CsCuS in Cmcm, neutral S-on-Cu antisite, 36-atom cell by DFT-LDA (remark: doubtful) => total spin moment per cell 0.000 μB, max. atomic spin moment m_s 0.000 μB
TaTi2Nb12 in I4/m by r2SCAN+SOC => average DOS within approximately ±0.4 eV of the Fermi level 1.397 states/eV per atom, ΔH_mix relative to TiNb4 (I4/m) and TaNb4 (I4/m) 0.668 meV atom⁻¹
CaAg2TeSe4 in Imma by DFT (PBEsol) => formation enthalpy -0.5 eV/atom
CrSb3SeS7 in R3m by mBEEF (remark: doubtful: it includes the strain energy of another functional's geometry) => ΔH_mix relative to CrSb3S8 (R-3m) and CrSb3Se8 (R-3m) -0.576 meV atom⁻¹
Li2LaYTe4 in P2/m, Zn dopant on a Li site (site 2 of 2), 1/8 substitution by r2SCAN meta-GGA => ΔE_sub 2.6 eV
Si8C5Ge3 in Cm, P dopant on a Ge site (site 1 of 3), 1/6 substitution by r2SCAN meta-GGA => lattice parameter along the a axis 21.94 Å, lattice constant b 3.326 Å, cell parameter along the c axis 5.988 Å, mean dopant–neighbour distance over the 4 closest atoms 2.248 Å, relative variation of the volume per atom -0.983 %
HgZn4STe4 in Imm2 by MACE-MPA-0 (machine-learned potential) => compression modulus 45 GPa
V3Ta2NbC6 in P4mm, neutral Ta-site vacancy (site 2 of 2), 48-atom supercell, referenced to the pure elements by DFT (PBEsol) => ΔE_f 5.5 eV
BaPdAg2(10-10) surface in R-3m, 8.0 Å thick by TM (remark: doubtful: the cells may differ in a second way, such as a distortion that only some of them made, so their differences needn't come from the stated change) => work function Φ 3.6 eV
TaVRh6 in P4/mmm, Ti dopant on a Ta site, 1/4 substitution by r2SCAN+D3(BJ)-ATM => ΔE_sub -0.3 eV
Hf3CoGe2 in Pnma by PET-OMat-S (machine-learned potential) => formation enthalpy -0.6 eV/atom
CoNi4Ag3 in Cmmm by N12 => average DOS within approximately ±0.4 eV of the Fermi level 1.227 states/eV per atom, spin polarisation in the vicinity of the Fermi level -62.31 %, max. atomic spin moment m_s 1.737 μB